DFT results

Q: What does HSE06//r2SCAN+rVV10 give for the removal of one surface atom as SiHF(g) on H-saturated Si(110) (one H bonded to each top Si atom) after 0.8 HF per nm² have been adsorbed (1.25 nm² cell) (remark: not checked against measurements; a rebuilt layer, which a real surface needn't reach; an upper bound)?
A: The lowest-energy removal cost among the sites examined, any ligands taken off the surface is 4.28 eV.

Task: estimate the a collision-limit estimate on ωB97M(2)//PBE0-D3(BJ) result for the gas-phase reaction CaEt2 → CaEt + Et (remark: not checked against measurements).
Answer: upper limit of log10 k∞ (k∞ in s⁻¹) at 200 °C -0.4, upper limit of log10 k∞ (k∞ in s⁻¹) at 300 °C 2.9 and upper limit of log10 k∞ (k∞ in s⁻¹) at 400 °C 5.3

Task: estimate the r2SCAN meta-GGA result for Na in an interstitial position in zircon (ZrSiO$_{4}$) (remark: a lower state may be missing).
Answer: number of unpaired electrons (q = +1) 0.0, number of unpaired electrons (q = 0) 1 and Na site-projected magnetic moment inside the PAW augmentation sphere, defect charge 0 0.01 μ_B

Q: What does optB88-vdW//rev-vdW-DF2 give for CH3CH adsorbed on Sc/Si-terminated ScSi(010) (axes c < a < b) (remark: the same calculation in rev-vdW-DF2 missed its lab check)?
A: The E$_{form}$ using CH$_{4}$ gas and H$_{2}$ gas as references is 1.88 eV.